Simulation summary

r2SCAN+rVV10 run on α-cristobalite SiO2(101) with 4.9 single silanols per nm², reaction O-WF5* + AlEt3 → O-WEtF4* + AlEt2F (ligand swap with a co-reactant; following O-H* + WF6 → O-WF5* + HF; the grafted W is bonded to one O of the surface), 1.63 nm² cell finished: bond distance of the new W-C bond in the product state = 2.11 Å